First-principles data

Q: What does RPBE-D3//r2SCAN+rVV10 give for SiH₄ on hydroxyl-covered rutile SnO₂ (110) with μ1-OH and bridging OH densities of 4.7 and 4.7 nm⁻², respectively (adsorbed as the whole molecule, 0.78 per square nanometre) (remark: not checked against measurements; depends on the slab's thickness)?
A: The E_slab+ads − E_slab − E_ads,free is -0.22 eV.

Task: estimate the vdW-DF2 result for benzotriazole adsorbed on bare Co(0001) (adsorbed as the whole molecule, 1.19 per square nanometre) (remark: the same calculation in r2SCAN+rVV10 missed its lab check).
Answer: E_slab+ads − E_slab − E_ads,free -0.93 eV

Task: estimate the optB88-vdW//rev-vdW-DF2 result for atomically adsorbed chlorine on SiCl-covered CoSi₂(111) (Si-terminated, initial SiCl coverage 5.4/nm²) (A = 1.12 nm²) (remark: the same calculation in rev-vdW-DF2 missed its lab check on clean surfaces).
Answer: chemisorption or physisorption energy (negative if bound) -2.99 eV and ΔΔE_ads vs. clean surface (positive = weaker binding) 0.17 eV

Q: What does HSE06-D3//r2SCAN+rVV10 give for HBr adsorbed on Si(100)-(2×1), with one NH2 and one H on each dimer, and every NH2 on the same side of the row (coverage 0.85 per nm², intact) (remark: not checked against measurements; at best metastable, as a reacted form is lower in r2SCAN+rVV10)?
A: The E_slab+ads − E_slab − E_ads,free is -0.32 eV.

Q: What does optB88-vdW//rev-vdW-DF2 give for NH₃(ads) on Pt(111) (remark: the same calculation in rev-vdW-DF2 missed its lab check)?
A: The chemisorption or physisorption energy (negative if bound) is -1.17 eV.

Task: estimate the rev-vdW-DF2 result for Si₂H₆ adsorbed on C49 TiSi₂(021) with Si termination (a < c < b setting) (remark: this method missed its lab check).
Answer: chemisorption or physisorption energy (negative if bound) -0.37 eV and formation energy relative to SiH₄(g) and H₂(g) -0.26 eV

Task: estimate the HSE06-D3//r2SCAN+rVV10 result for ClF₃/OH:4H-SiC(0001), with each top-layer Si bonded to a single OH (adsorbed as the whole molecule, 1.02 per square nanometre) (remark: not checked against measurements; an idealized termination).
Answer: E_slab+ads − E_slab − E_ads,free -0.37 eV

Q: What does rev-vdW-DF2//r2SCAN+rVV10 give for the chlorine adatom on unpassivated Ge(100) with dimers buckled in a p(2×2) pattern (coverage of 0.78 × 10¹⁴ cm⁻²) (remark: the same calculation in r2SCAN+rVV10 missed its lab check)?
A: The E_slab+ads − E_slab − E_ads,free is -3.20 eV and the ΔE_ads relative to ½ Cl₂(g) is -1.78 eV.

Task: estimate the rev-vdW-DF2 result for SiH₃I adsorbed on the Si-terminated TiSi(210) surface (b < c < a) (remark: this method missed its lab check).
Answer: chemisorption or physisorption energy (negative if bound) -1.79 eV and E_f [SiH₄(g)/HI(g)/H₂(g) reference] -2.44 eV

Q: What does ωB97M-V//r2SCAN+rVV10 give for SiH3(NMe2) adsorbed on fluorinated β-Ga2O3(010), with 2.9 terminal F and 8.7 bridging F per nm² (adsorbed as the whole molecule, 0.73 per square nanometre) (remark: not checked against measurements; the surface is metastable, as it has a lower form)?
A: The E_slab+ads − E_slab − E_ads,free is -1.71 eV.

Task: estimate the r2SCAN+rVV10//rev-vdW-DF2 result for CH3CH2CH3 adsorbed on Co/Si-terminated CoSi(100) (remark: the same calculation in rev-vdW-DF2 missed its lab check; the slab's lower magnetic state isn't used).
Answer: chemisorption or physisorption energy (negative if bound) -0.54 eV and formation energy relative to CH₄(g) and H₂(g) 0.97 eV

Task: estimate the r2SCAN+rVV10 result for AlMe2Cl adsorbed on amorphous HfO2 with 6.7 F per nm² (adsorbed as the whole molecule, 0.84 per square nanometre) (remark: not checked against measurements; one small patch, and a learned potential made the glass; counts from the monomer, though the vapour can be largely dimers; the surface is metastable, as it has a lower form).
Answer: E_slab+ads − E_slab − E_ads,free -2.03 eV

Q: What does r2SCAN+rVV10 give for acetic acid adsorbed on chlorinated rutile TiO2(110), with 2.6 terminal Cl and 2.6 bridging Cl per nm² (adsorbed as the whole molecule, 0.87 per square nanometre) (remark: not checked against measurements; depends on the slab's thickness)?
A: The E_slab+ads − E_slab − E_ads,free is -1.73 eV.

Q: What does rev-vdW-DF2 give for CO on CO-precovered Ru(0001) (precoverage 7.9 nm⁻²) (A = 1.02 nm²) (remark: this method missed its lab check on clean surfaces)?
A: The chemisorption or physisorption energy (negative if bound) is -1.77 eV and the ΔΔE_ads vs. clean surface (positive = weaker binding) is 0.26 eV.

Q: What does rev-vdW-DF2//r2SCAN+rVV10 give for CH₄ adsorbed on amorphous Al₂O₃ (F: 7.2 nm⁻²) (adsorbed as the whole molecule, 0.90 per square nanometre) (remark: not checked against measurements; one small patch, and a learned potential made the glass; the surface is metastable, as it has a lower form)?
A: The E_slab+ads − E_slab − E_ads,free is -0.22 eV.

Task: estimate the RPBE-D3//r2SCAN+rVV10 result for H2O adsorbed on a free monolayer of MoS2, with one top S in 16 missing (coverage 0.72 per nm², intact) (remark: not checked against measurements).
Answer: E_slab+ads − E_slab − E_ads,free -0.18 eV

Task: estimate the r2SCAN+rVV10 result for SiH4 adsorbed on bare NiO(100) (coverage 0.73 per nm², intact) (remark: not checked against measurements; no Hubbard U).
Answer: E_slab+ads − E_slab − E_ads,free -0.86 eV

Task: estimate the vdW-DF2 result for Br* on clean Ir(111) (coverage of 0.98 × 10¹⁴ cm⁻²) (remark: the same calculation in r2SCAN+rVV10 missed its lab check).
Answer: E_slab+ads − E_slab − E_ads,free -2.41 eV and ΔE_ads relative to ½ Br₂(g) -1.35 eV

Task: estimate the HSE06-D3//r2SCAN+rVV10 result for Hf(NMe2)4 adsorbed on AlN(0001), with NH2 on three in four of the top Al atoms and NH3 on the rest (coverage 1.00 per nm², intact) (remark: not checked against measurements; the slab has an unscreened polarization field).
Answer: E_slab+ads − E_slab − E_ads,free -0.81 eV

Task: estimate the r2SCAN+rVV10 result for atomic F adsorbed on InP(100)-(2×2), ending in P dimers with one H each (coverage 0.72 per nm²) (remark: not checked against measurements; a bond of the surface opens).
Answer: E_slab+ads − E_slab − E_ads,free -3.41 eV and ΔE_ads relative to ½ F₂(g) -2.55 eV

Task: estimate the r2SCAN+rVV10//rev-vdW-DF2 result for an Al(CH₃)BrCl adsorbate on γ-phase TiAl(110) with Al termination (remark: the same calculation in rev-vdW-DF2 missed its lab check; the slab's lower magnetic state isn't used).
Answer: chemisorption or physisorption energy (negative if bound) -1.90 eV and E_f [Al(s)/HBr(g)/CH₄(g)/HCl(g)/H₂(g) references] -3.44 eV

Task: estimate the RPBE-D3//r2SCAN+rVV10 result for NH2 adsorbed on β-Si3N4(0001) with 6.0 NH2 and 6.0 NH per nm² (adsorbed as the whole molecule, 0.67 per square nanometre) (remark: not checked against measurements).
Answer: E_slab+ads − E_slab − E_ads,free -0.36 eV

Task: estimate the RPBE-D3//r2SCAN+rVV10 result for ClF3 adsorbed on dried amorphous SiO2, with strained, exposed Si and 1.4 free OH per nm² (coverage 0.69 per nm², intact) (remark: the same calculation in r2SCAN+rVV10 missed its lab check; one small patch, and a learned potential made the glass; the surface is metastable, as it has a lower form; at best metastable, as a reacted form is lower in r2SCAN+rVV10).
Answer: E_slab+ads − E_slab − E_ads,free -0.37 eV

Task: estimate the r2SCAN+rVV10 result for SiMe2(NMe2)2 adsorbed on a free sheet of graphene (adsorbed as the whole molecule, 0.77 per square nanometre) (remark: not checked against measurements).
Answer: E_slab+ads − E_slab − E_ads,free -0.53 eV